DFT results

Calculations on cleavage fracture on a (111) plane decorated with Mo_Co substitutional defects in cubic cobalt disilicide [Fm-3m, no. 225] (fluorite-type structure, 2.05 Mo per nm² (1 per 4 primitive surface cells), charge-neutral cell, cleaved between atomic planes 1.53 Å apart, Si-terminated on both sides) with r2SCAN meta-GGA yield a traction at a rigid opening displacement of 0.25 Å of 25.3 GPa, a traction at a rigid opening displacement of 0.45 Å of 29.0 GPa, a traction at a rigid opening displacement of 0.65 Å of 26.1 GPa, a traction at a rigid opening displacement of 0.9 Å of 19.8 GPa, a traction at a rigid opening displacement of 1.4 Å of 8.87 GPa and a traction at a rigid opening displacement of 2.2 Å of 2.78 GPa.